Calculated properties

compound & case & method & remark & result \\
\hline
AlN & As on the Al site, spin-polarized, total moment 1 μB at charge state -1 and 0 μB at charge state -2 & HSE & one charge is never the lowest (negative U) & (-1/-2) thermodynamic transition level above the valence band edge 4.49 eV; (-1/-2) thermodynamic transition level below the conduction band edge 1.11 eV \\
amorphous GaZnO_x (Ga/Zn = 2/1) & Ga atom (bonded to 5 O at 1.84 to 2.04 Å), undefected host, quenched structure no. 8 & LAK on r2SCAN geometries & such values missed their lab check; a learned potential made the glass; the sign means little, as η is near 1 & quadrupole interaction constant C_Q of the ⁷¹Ga nucleus 11.5 MHz \\
step in which adsorbed CH$_3$C(O)$_2$CHC(CH)O and adsorbed O react to give adsorbed CH$_3$C(O)$_2$CHC(C)O and adsorbed OH on Rh(100) & - & r2SCAN+rVV10//rev-vdW-DF2 & the same calculation in rev-vdW-DF2 missed its lab check & activation energy E$_a$ (reference: reactants adsorbed separately) 1.15 eV \\
cubic diamond (C) & S–Al complex (S$_{C}$–Al$_{C}$), charge +1, atom: Al with 6 C at 1.73 to 2.16 Å and 1 S at 2.06 Å, part of the defect & HSE06 ΔSCF on r2SCAN geometries & such values missed their lab check, which had only other elements; one k-point can split like atoms by about 0.3 eV & Al 2p BE shift referenced to the aluminum-on-carbon defect with charge -1 3.36 eV \\
monoclinic (P21/c) Hf0.5Zr0.5O2 with Ti on 12.5% of the cation sites & clamped to the polar phase's (111) plane at -2% biaxial strain, in its own lowest orientation, one quasi-random Hf14Zr14Ti4O64 cell & r2SCAN+rVV10 & the monoclinic phase is strongly distorted & average Bader charge of Ti 2.36 e; average Bader charge of Hf 2.72 e; average Bader charge of Zr 2.68 e; average Bader charge of O -1.33 e \\
Si(111):H with a single H on every topmost Si atom & surface Si atom (bonded to H and 2 Si, and to Br of the adsorbate; 0.6 Å above the adsorbate-free surface's top heavy atom) beside reacted Br2 (split into 2 × Br (on Si)), adsorbate coverage of 0.87 per nm² & r2SCAN+rVV10 & other products may be lower & length of the Si–H bond 1.49 angstrom; Si-Si bond length (min) 2.35 angstrom; largest bonded Si–Si distance 2.36 angstrom; d(Si–Br_ads) 2.25 angstrom \\
bare tetragonal SrTiO3(001), TiO2-ended & ordered monolayer of the carboxylic acid C9H18O2 (R-COOH → RCOO* + H*, R = octyl, H* on a surface anion), 4.95 molecules/nm², 3 per cell & optB88-vdW on rev-vdW-DF2 geometries & not checked against measurements & reaction energy per molecule relative to the uncoated surface and gas-phase molecules (negative = favorable) -2.73 eV \\
splitting of adsorbed SiClI$_2$ into adsorbed SiClI and one iodine adatom on the silicon-terminated (210) face of HfSi (axis lengths b < c < a) & - & harmonic transition-state theory on rev-vdW-DF2 & this method missed its lab check on barriers & log10 of the forward rate constant in s⁻¹ at 200 °C 11.9; log10 of the forward rate constant in s⁻¹ at 300 °C 12.0; log10 of the forward rate constant in s⁻¹ at 400 °C 12.1; log₁₀(k_−1/s⁻¹), reverse step, per site with θ = 1 for each reacting adsorbate, T = 300 °C 9.4 \\
HI adsorbed on the silicon-terminated (112) face of tetragonal WSi$_2$ already covered with 4.8 chlorine atoms per square nanometer & 1.24 nm² surface supercell & rev-vdW-DF2 & - & d(I–H) in the adsorbate 1.64 angstrom \\
clean SnO$_2$(110) (rutile) & reaction Sn* + Hdmae(g) → Sn(dmae)* + H* (on O) (dmae = 2-dimethylaminoethoxide) at a top Sn atom (originally bonded to 5 O), surface unit cell of 1.29 nm² & HSE06-D3(BJ)//r2SCAN+rVV10 & not checked against measurements; a state may be metastable; sensitive to the slab's thickness & reaction energy of ligand uptake -3.28 eV \\
clean InAs(001)(2×4)-β2 & reaction AsH2C(CH3)3(g) → AsHC(CH3)3* + H* (dissociative adsorption; AsHC(CH3)3 goes to the In atom and H to the As atom) at a threefold atom at the trench's edge and the dimer atom that it bears (bare In and bare As), surface cell area 2.96 nm² & r2SCAN+rVV10 & - & zero-point energy correction to the activation energy from the adsorbed state -0.10 eV; zero-point vibrational energy (ZPVE) correction to the TS energy, relative to the separated reactants -0.09 eV; zero-point correction to E$_{ads}$ before reaction 0.01 eV; change in zero-point energy from the separated reactants to the product 0.00 eV \\
gaseous PMe2(NHMe) & name: dimethyl(methylamino)phosphine & G0W0@ωB97X-D3(BJ)//ωB97X-D3(BJ) & not checked against measurements & IE of occupied level 12, numbered from the top with degenerate levels merged 22.1 eV; IE of occupied level 13, numbered from the top with degenerate levels merged 23.5 eV; IE of occupied level 14, numbered from the top with degenerate levels merged 27.6 eV \\